Na9Ag3Sb4O16 (#3) by SCAN (remark: doubtful: it includes the strain energy of another functional's geometry) => energy of mixing from Ag3SbO4 and Na3SbO4 in the P4122 structure 10.05 meV/atom